| compound | symmetry | case | method | remark | result | measured |
|---|---|---|---|---|---|---|
| Mo2NbZr | P2/m | - | PBE+U | - | density of states within about 0.2 eV of the Fermi level 1.068 states/eV per atom | - |
| NiTi3Si4 | Pm | - | r²SCAN | - | density of states within about 0.2 eV of the Fermi level 0.547 states/eV per atom | - |
| WC-type WN | - | - | PBE | - | density of states within about 0.2 eV of the Fermi level 0.522 states/eV per atom; mean Fermi velocity 6.946 10⁵ m/s; shear modulus (Hill average) 161.3 GPa; Young's modulus (Hill average) 423.3 GPa; elastic constant C11 637.0 GPa; elastic constant C12 194.7 GPa | WN (phase not stated): Young's modulus 390 GPa (single crystal) |
| ordered Hf1.5Ti1.5N2 | R32 | at 8 gigapascals | revTPSS | - | density of states within about 0.2 eV of the Fermi level 0.391 states/eV per atom | - |
| Pb3Y | Pm-3m | - | PBEsol | - | density of states within about 0.2 eV of the Fermi level 0.589 states/eV per atom; Drude plasma energy (mean over directions) 6.879 eV; resistivity times mean free path, ρλ (mean over directions) 9.918 10⁻¹⁶ Ω m² | - |
| CoPtNi | Imm2 | - | r²SCAN | - | density of states within about 0.2 eV of the Fermi level 0.753 states/eV per atom; mean Fermi velocity 3.802 10⁵ m/s; spin polarisation near the Fermi level -61.68 %; largest spin moment on one atom 2.045 μB | - |
| Ge3C | P3m1 | +3.38% shear strain between [11-20] and [1-100] | GFN1-xTB (tight binding) | - | density of states within about 0.2 eV of the Fermi level 0.114 states/eV per atom; energy relative to the unstrained cell 2.020 meV/atom; shear stress 0.987 GPa | - |
| In3TiO6 | R3 | under uniaxial strain of +1.2% in the [11-20] direction | PBEsol | - | density of states within about 0.2 eV of the Fermi level 0.319 states/eV per atom; spin polarisation near the Fermi level 36.51 %; largest spin moment on one atom 0.226 μB; energy relative to the unstrained cell 0.931 meV/atom; uniaxial stress, positive in tension 2.002 GPa | - |
| MoHfSi4 | F222 | - | PBE | - | density of states within about 0.2 eV of the Fermi level 0.311 states/eV per atom | - |
| Pd3FeMn2 | Cmmm | [100]–[001] shear strain: +3.6% | LAK | - | density of states within about 0.2 eV of the Fermi level 0.466 states/eV per atom; spin polarisation near the Fermi level -49.48 %; largest spin moment on one atom 3.943 μB | - |
| Cu | Fm-3m | - | revPBE | - | density of states within about 0.2 eV of the Fermi level 0.289 states/eV per atom; mean Fermi velocity 11.28 10⁵ m/s | - |
| TiWC2 | R-3m | - | AM05 | - | density of states within about 0.2 eV of the Fermi level 0.313 states/eV per atom; mean Fermi velocity 6.005 10⁵ m/s | - |
| WHf | P4/mmm | fixed TiW cell | AM05 | - | density of states within about 0.2 eV of the Fermi level 0.855 states/eV per atom; mean Fermi velocity 5.765 10⁵ m/s | - |
| Sn2C3Si3 | Cm | - | SCAN | - | density of states within about 0.2 eV of the Fermi level 0.099 states/eV per atom | - |
| TiSe2 | - | sheet | PW91 | - | density of states within about 0.2 eV of the Fermi level 0.304 states/eV per atom | - |
| InBP2 | R3m | fixed GaBP2 cell | PBE+D3(BJ) | - | density of states within about 0.2 eV of the Fermi level 0.099 states/eV per atom | - |
| FePdCo2 | I4/mmm | +1.2% biaxial strain in the (001) plane | LDA | - | density of states within about 0.2 eV of the Fermi level 1.089 states/eV per atom; mean Fermi velocity 2.970 10⁵ m/s; spin polarisation near the Fermi level -69.99 %; largest spin moment on one atom 2.672 μB | - |
| Ag5NiSn2 | Pmm2 | - | r²SCAN+rVV10 | - | density of states within about 0.2 eV of the Fermi level 0.325 states/eV per atom | - |
| AgNiAu2 | Pmm2 | at 16 GPa | r²SCAN+rVV10 | - | density of states within about 0.2 eV of the Fermi level 0.632 states/eV per atom; mean Fermi velocity 4.332 10⁵ m/s | - |
| ZrHfC2 | R-3m | - | PBEsol | - | density of states within about 0.2 eV of the Fermi level 0.149 states/eV per atom; mean Fermi velocity 5.810 10⁵ m/s | - |
| Mg4MnO5 | I4/mmm | -2% biaxial strain in the (001) plane | PBEsol | - | density of states within about 0.2 eV of the Fermi level 0.083 states/eV per atom; spin polarisation near the Fermi level -24.01 %; largest spin moment on one atom 4.127 μB; energy relative to the unstrained cell 7.564 meV/atom; mean in-plane stress, positive in tension -6.508 GPa | - |
| ZrWS2Se2 | - | sheet | PBEsol | doubtful | density of states within about 0.2 eV of the Fermi level 0.490 states/eV per atom | - |
| WTiSi4 | F222 | - | WC | - | density of states within about 0.2 eV of the Fermi level 0.334 states/eV per atom | - |
| Cu3Au-type LiAu3 | - | - | PBEsol | doubtful | density of states within about 0.2 eV of the Fermi level 0.255 states/eV per atom | - |